First-principles data

formula & symmetry & system & functional & electron affinity χ [eV] & measured \\
\hline
(1 0 0)-oriented SiO2 surface & Fd-3m & terminated by half a layer of O over Si, from the bulk band edges & r2SCAN meta-GGA & 1.4 & SiO2 (amorphous): electron affinity 0.9 eV (300 K, approximate) \\
(1 0 0)-oriented SnGeS3 surface & P2_1/c & terminated by S over Ge, from the bulk band edges & HSE06 hybrid DFT & 3.7 & - \\